Calculated properties

- CdAlSbSe (R3m): AFQMC cohesive energy 3.073 eV/atom
- Cd2ZnSeTe2 (I-4m2): LAK volume 32.6 Å³ per atom